At the PBE0-D3(BJ)/SMD//B3LYP-D4 level, Si–O scission (cluster: Si(CH3)2(OH)-OSiH3, model for: low-k OSG, etchant: aq. H2PO4⁻) (3 further explicit waters, etchant at 1 mol/L, an alternative to the lowest path found, direct path with no adduct) (remark: this method missed its lab check) shows a ΔG‡(25 °C, largest rise from reactants or any earlier minimum) of 97.3 kJ mol⁻¹.
At the ωB97M-V/SMD//B3LYP-D4 level, HBr attack on a Zn(OH)(H2O)2-SH cluster representing ZnS with Zn–S bond rupture in aqueous medium (3 further explicit waters, etchant at 1 mol/L, its parts already together, direct path with no adduct) (remark: this method missed its lab check; the metal has fewer neighbors than in many solids, so may react far more easily than its film; the metal may hold too few waters; ωB97M-V's barriers on metals are below measured ones) shows a largest free energy barrier at 25 °C measured from the reactants or any preceding on- or off-pathway minimum of 58.9 kJ mol⁻¹ and a per-bond log10 TST rate (rate in s⁻¹) for 1 M preassociated etchant at T = 25 °C of 2.5.
According to LC-ωPBE-D3(BJ)/SMD//B3LYP-D4, Si-N bond breaking by H2O (H3PO4-assisted, aqueous, Si3N4 cluster model SiF3-NHSi(OH)3) (3 further explicit waters, etchant at 1 mol/L, associative path) (remark: this method missed its lab check; ωB97M-V's Si-N barriers are far below those from measured etch rates) has a ΔG‡(25 °C, largest rise from reactants or any earlier minimum) of 66.7 kJ mol⁻¹ and a log10 of the pseudo-first-order Eyring rate constant per bond in s⁻¹ at 25 °C and 1 mol/L etchant of 1.1.
According to LC-ωPBE-D3(BJ)/SMD//B3LYP-D4, HF-mediated scission of the B–N bond in B(NH2)(OH)–NHB(NH2)2 in water (boron nitride cluster model) (3 further explicit waters, etchant at 1 mol/L, associative path) (remark: this method missed its lab check; probably overstates the barrier, as another protonated group would leave first) has a ΔG‡(25 °C, largest rise from reactants or any earlier minimum) of 43.3 kJ mol⁻¹ and a log10 of the pseudo-first-order Eyring rate constant per bond in s⁻¹ at 25 °C and 1 mol/L etchant of 5.2.
According to r2SCAN-D4/SMD//B3LYP-D4, F⁻-mediated splitting of Zr(OH)F2-OZr(OH)3 (ZrO2 model cluster) at its Zr–O bond under aqueous conditions (3 further explicit waters, etchant at 1 mol/L, a path on which the metal first binds the new group) (remark: this method missed its lab check; the metal has fewer neighbors than in many solids, so may react far more easily than its film; the metal may hold too few waters; ωB97M-V's barriers on metals are below measured ones; forms with a further bridge, which can be much lower, were left out) has a ΔG‡(25 °C, largest rise from reactants or any earlier minimum) of 59.7 kJ mol⁻¹ and a log10 of the pseudo-first-order Eyring rate constant per bond in s⁻¹ at 25 °C and 1 mol/L etchant of 2.3.
At the LC-ωPBE-D3(BJ)/SMD//B3LYP-D4 level, HCl attack on an InCl2(H2O)-OIn(OH)2(H2O) cluster representing In2O3 with In–O bond rupture in aqueous medium (3 further explicit waters, etchant at 1 mol/L, its parts already together, a path on which the metal first binds the new group) (remark: this method missed its lab check; the metal has fewer neighbors than in many solids, so may react far more easily than its film; the metal may hold too few waters; ωB97M-V's barriers on metals are below measured ones; forms with a further bridge, which can be much lower, were left out) shows a ΔG‡(25 °C, largest rise from reactants or any earlier minimum) of 39.0 kJ mol⁻¹ and a per-bond log10 TST rate (rate in s⁻¹) for 1 M preassociated etchant at T = 25 °C of 6.0.
At the r2SCAN-D4/SMD//B3LYP-D4 level, Hf-O bond breaking by H2O2(aq), without O-O scission, in HfO2 modeled as a Hf(OH)F2-OHf(OH)3 cluster (3 further explicit waters, etchant at 1 mol/L, an alternative to the lowest path found, a path on which the metal first binds the new group) (remark: this method missed its lab check; the metal has fewer neighbors than in many solids, so may react far more easily than its film; the metal may hold too few waters; ωB97M-V's barriers on metals are below measured ones; forms with a further bridge, which can be much lower, were left out) shows a ΔG‡(25 °C, largest rise from reactants or any earlier minimum) of 61.2 kJ mol⁻¹.
According to PBE0-D3(BJ)/SMD//B3LYP-D4, HF attack on a ScCl2(H2O)-NHSc(OH)2(H2O) cluster representing ScN with Sc–N bond rupture in aqueous medium (3 further explicit waters, etchant at 1 mol/L, a path on which the metal first binds the new group) (remark: this method missed its lab check; the metal has fewer neighbors than in many solids, so may react far more easily than its film; the metal may hold too few waters; ωB97M-V's barriers on metals are below measured ones; forms with a further bridge, which can be much lower, were left out) has a ΔG‡(25 °C, largest rise from reactants or any earlier minimum) of 58.7 kJ mol⁻¹ and a log10 of the pseudo-first-order Eyring rate constant per bond in s⁻¹ at 25 °C and 1 mol/L etchant of 2.5.
According to ωB97M-V/C-PCM//B3LYP-D4, the Si-N bond-breaking reaction in wet etching of silicon nitride (modeled as a Si(NH2)F2-NHSiH3 cluster) by aqueous OH⁻ with N(CH3)4⁺ (3 further explicit waters, etchant at 1 mol/L, its parts already together, an alternative to the lowest path found, associative path) (remark: this method missed its lab check; ωB97M-V's Si-N barriers are far below those from measured etch rates) has a ΔG‡(25 °C, largest rise from reactants or any earlier minimum) of 70.1 kJ mol⁻¹.
At the r2SCAN-D4/SMD//B3LYP-D4 level, the aqueous oxidation of the Si-Si bond of SiF-Si at a corner of a ten-atom cage cut from silicon and capped with H, as on a (111) face (a cluster model of silicon) by peracetic acid with HF (3 further explicit waters, etchant at 1 mol/L, its parts already together, multistep oxidation) (remark: this method missed its lab check) shows a ΔG‡(25 °C, largest rise from reactants or any earlier minimum) of 61.6 kJ mol⁻¹ and a per-bond log10 TST rate (rate in s⁻¹) for 1 M preassociated etchant at T = 25 °C of 2.0.
According to ωB97M-V/C-PCM//B3LYP-D4, HBr attack on a Cd(OH)(H2O)2-SeH cluster representing CdSe with Cd–Se bond rupture in aqueous medium (3 further explicit waters, etchant at 1 mol/L, its parts already together, a path on which the metal first binds the new group) (remark: this method missed its lab check; the metal has fewer neighbors than in many solids, so may react far more easily than its film; the metal may hold too few waters; ωB97M-V's barriers on metals are below measured ones) has a ΔG‡(25 °C, largest rise from reactants or any earlier minimum) of 51.1 kJ mol⁻¹ and a per-bond log10 TST rate (rate in s⁻¹) for 1 M preassociated etchant at T = 25 °C of 3.8.
At the LC-ωPBE-D3(BJ)/SMD//B3LYP-D4 level, Si(SiH3)(OH)2-H + F⁻ + NH4⁺ (aq), Si-H bond cleavage (Si cluster) (3 further explicit waters, etchant at 1 mol/L, its parts already together, associative path) (remark: this method missed its lab check) shows a ΔG‡(25 °C, largest rise from reactants or any earlier minimum) of 72.1 kJ mol⁻¹ and a per-bond log10 TST rate (rate in s⁻¹) for 1 M preassociated etchant at T = 25 °C of 0.2.